Calculated properties

We ran r2SCAN on Dy4FeGa12 (Im-3m, no. 229) and found that its net moment without 4f moments is 1.89 μB per formula unit, its magnetisation without 4f moments is 0.071 T and its spin polarisation at Fermi level percent without 4f moments is -37.